DFT results

We ran DD-PBE0 on HSE06 geometries on Ta at an interstitial site (Ta_i) in alpha-alumina in R-3c (charge +1, spin 1, about S6 symmetry, nucleus: O with 4 Al at 1.84 to 1.98 Å, 4.29 Å from the atom with the most spin, mean of 6 alike) and found that its isotropic ¹⁷O hyperfine constant A_iso is -0.75 MHz, its ¹⁷O dipolar hyperfine coupling T (A∥ = a_iso + 2T) is -0.22 MHz and its Voronoi spin population of the atom is 0.002 electrons.
When C at an interstitial site (C_i) in monoclinic zirconia (net magnetization 1 μB (q = +3), 0 μB (q = +2), metastable geometry for q = +2) is calculated with r²SCAN (remark: one charge is never the lowest (negative U); such values missed their lab check), the 0 K emission peak width (FWHM) for capture of a CBM electron by the +3 charge state is 0.58 eV.
When an O–In defect pair (O_i–In_Ga) in β-gallium oxide in C2/m (charge -1, spin 1/2, on the Ga site with 6 O at a mean 2.00 Å, about C1 symmetry, nucleus: O with 3 Ga at 1.80 to 1.97 Å, 4.54 Å from the atom with the most spin) is calculated with HSE (remark: this charge is never the stable one), the isotropic ¹⁷O hyperfine constant A_iso is -8.02 MHz, the ¹⁷O dipolar hyperfine coupling T (A∥ = a_iso + 2T) is -2.77 MHz, the quadrupolar coupling constant χ of oxygen-17 is 6.40 MHz, the ηQ is 0.19, the Voronoi spin population of the atom is 0.015 electrons and the Ns↑ − Ns↓ in the atom's PAW sphere is 0.001 electrons.
When the transfer of one chlorine atom from NiCl2* to the surface, leaving NiCl*, on Al/Ni-terminated NiAl(110) with Ni preadsorbed at an areal density of 22.4 nm⁻² (in-plane cell area 0.94 nm²) is calculated with harmonic transition-state theory on optB88-vdW//rev-vdW-DF2 (remark: the same calculation in rev-vdW-DF2 missed its lab check on clean surfaces' barriers; the surface itself rearranges; the layer rearranges into a higher form than its reference, and a lower one may exist; an adsorbed state may be short-lived; the layer rearranges into a lower form than its reference; the saddle has no imaginary mode on a rigid slab; the program warned about an electronic state; the saddle is mainly another motion than the bond's breaking), the 300 °C reverse rate constant per site at unit coverages, log10(k/s⁻¹) is 6.9.
When Mn diffusion along the coincidence interface of Cu(111) with Mo(110) (10:8 surface unit cells, twist angle 5.3°, in-plane strain in Mo of 0.3% and -1.7%) is calculated with r²SCAN (remark: this method missed its lab check; an idealized interface), the energy barrier for migration along [-101] of the pair formed by Mn on a Cu site and a Cu vacancy is 0.91 eV and the energy barrier for migration along [1-21] of the pair formed by Mn on a Cu site and a Cu vacancy is 0.83 eV.
We ran harmonic transition-state theory on rev-vdW-DF2 on the reaction Ti(N(CH3)2)2(NH2)Cl* + H* → Ti(N(CH3)2)2(NH2)* + HCl* on N/Ti-terminated TiN(100) (remark: this method missed its lab check on barriers; the saddle is only one stage's, and another may be higher; freeing the products takes more than this barrier; DFT didn't follow the whole path; a reactant or product has no intact minimum) and found that its base-10 logarithm of the per-site forward rate constant in s⁻¹ at 200 °C and unit coverages is -10.4, its base-10 logarithm of the per-site forward rate constant in s⁻¹ at 300 °C and unit coverages is -6.1 and its base-10 logarithm of the per-site forward rate constant in s⁻¹ at 400 °C and unit coverages is -3.0.
We ran PBEsol ΔSCF on HSE06 geometries on a Zn atom (bonded to 3 O at 1.97 to 2.11 Å and 1 N at 2.05 Å; bonded to the added N; 0.4 Å into the amorphous InGaZn4O7 from the interface) at an O vacancy with 2 N in place of 2 O beside it (charge +3; spin moment 1 μB; 0.8 Å into the amorphous Al2O3 from the interface) in a stack of amorphous Al2O3 on an amorphous InGaZn4O7 substrate (remark: atoms' shifts narrowly missed their lab check; one small model of the interface; the mean of any spin-split line; includes a wider rearrangement of the stack; atoms move off their sites) and found that its ΔBE (Zn 2p, same atom, with defect minus without) is 0.74 eV.
We ran LC-ωPBE-D3(BJ)/SMD//B3LYP-D4 on the aqueous cleavage of the Ge-Si bond of GeH(SiH3)2-SiH3 (a cluster model of SiGe) by HF2⁻ with NH4⁺ (3 further explicit waters, etchant at 1 mol/L, its parts already together, direct path with no adduct) (remark: this method missed its lab check) and found that its Gibbs free energy of the reactant complex relative to the separated reactants at 25 °C is 23.0 kJ/mol, its transition-state free energy relative to infinitely separated reactants at 25 °C (Ge–F bond forms as Ge–Si bond breaks, with H transfer) is 186.0 kJ/mol and its relative Gibbs energy of the post-reaction complex (25 °C, separated reactants as zero) is 31.6 kJ/mol.
We ran r2SCAN+rVV10 with HSE06 band edges + a hydrogenic model with r2SCAN's band mass on P incorporated on the Se sublattice (P_Se) in rock-salt lead selenide (remark: spin-orbit coupling matters here, and is left out; this method missed its lab check) and found that its (0/1-) level relative to the valence band maximum is 0.00 eV and its (0/1-) level's depth below the conduction band minimum is 0.72 eV.
When tmeda adsorbed on Co/Si-terminated CoSi2(110) (tmeda: tetramethylethylenediamine) is calculated with detailed balance with unit sticking on rev-vdW-DF2 (remark: this method missed its lab check on binding energies), the log10(kd/s⁻¹) for desorption at 200 °C is 4.8, the log10(kd/s⁻¹) for desorption at 300 °C is 7.3 and the log10(kd/s⁻¹) for desorption at 400 °C is 9.0.
We ran ωB97M-V/SMD//B3LYP-D4 with no outer waters on aqueous [GeF(H2O)2]⁺ (trigonal pyramidal, singlet) and found that its bond order between germanium and fluorine from Wiberg analysis is 0.67 and its WBI for the Ge–O_water bond is 0.45.
We ran DD-PBE0 on HSE06 geometries on N on O's site next to N on O's site in HfZrO4 in Pc (polar orthorhombic phase, Hf and Zr in alternate (001) planes, charge +1, spin 1/2, on the O site with 1 Hf and 2 Zr at a mean 2.11 Å and the O site with 1 Hf and 2 Zr at a mean 2.11 Å, about C1 symmetry, nucleus: N with 1 N at 1.36 Å, 2 Zr at 2.19 to 2.20 Å and 2 Hf at 2.34 to 2.90 Å, part of the defect, 1.36 Å from the atom with the most spin) and found that its a_iso(¹⁴N) is 4.25 MHz, its ¹⁴N dipolar HFCC A_dip (A∥ = A_iso + 2A_dip) is 15.0 MHz, its ¹⁴N nuclear quadrupole coupling constant is -3.38 MHz and its Voronoi spin population of the atom is 0.293 electrons.
We ran TASK on r2SCAN geometries on Fd-3m diamond doped to a level of 5.5×10²¹/cm³ by replacing 3.12% of its C with Sb (periodic dopants in charge state q = 0, undoped lattice parameters from r2SCAN, w/o SOC) (remark: not checked against measurements) and found that its EF relative to the CB edge (undoped host, equal number of excess electrons, jellium countercharge) is 0.674 eV.
When a Cl atom (in CH3AlCl; bonded to Al, and to Cu of the surface) of reacted AlMe2Cl (split into CH3AlCl (on Cu and O) and CH3O (with O from the slab, with no bond to the surface)) on clean Cu2O(111) slab (surface coverage 0.81 nm⁻²) is calculated with PBEsol ΔSCF on r2SCAN+rVV10 geometries (remark: its lab check passed, but had no case like this; another termination may be more stable; the surface is metastable, as it has a lower form; other products may be lower), the BE(Cl 2p3/2) relative to E_vac of the surface prior to adsorption (single-line experimental calibration) is 204.83 eV.
When Si3H8* on Si-terminated C54-TiSi2(111) precovered by I* at 5.9 nm⁻² (in-plane cell area 1.36 nm²) is calculated with r2SCAN+rVV10//rev-vdW-DF2 (remark: the same calculation in rev-vdW-DF2 missed its lab check on clean surfaces; it may split as it lands; an adsorbed state may be short-lived; the layer has a lower arrangement that the search missed; it binds differently on the clean surface), the change in adsorption energy relative to the clean surface (positive = weaker binding) is 0.38 eV.
We ran r2SCAN on r2SCAN+rVV10 geometries on an isolated slab with 6 metal-atom layers built from bulk P21/c ZrO2 in the (001) orientation (2×1 in-plane supercell, bare slab, 1 Sr replacing Zr plus 1 O vacancy in a 54 Å² cell, dopants in the topmost cation layer) (remark: not checked against measurements) and found that its solution energy E_sol referenced to NaCl-type SrO and monoclinic ZrO2 is -1.002 eV per Sr and its vacuum-level step change ΔΔE_vac (doped minus undoped, dopant side minus opposite side) is -1.79 eV.